Task: estimate the r²SCAN result for Ru (Fm-3m, #225) (constant hydrostatic P = −2 GPa, tension ∥ [100], other σij relaxed, σ and ε referenced to the state under P alone) (remark: past the first instability in r2SCAN).
Answer: shortest Ru-Ru distance (among the unstrained crystal's neighbours, at the highest stress) 2.55 Å and longest Ru-Ru distance (among the unstrained crystal's neighbours, at the highest stress) 2.94 Å